Compound & System & Theory & Remark & Bader atomic charge Q of the attacked gallium centre [e] & Leaving O Bader charge [e] \\
\hline
amorphous-phase Ga$_2$O$_3$ & reaction Ga-O + H2S → Ga-SH + H-O of one molecule with one Ga-O bond, single representative site, r(Ga–O) = 2.01 Å, 6 O on the target Ga, 3 Ga on the leaving O, angles to the bond 107°/131°, before the molecule is introduced & r²SCAN+rVV10 & a learned potential made the glass & 2.02 & -1.30 \\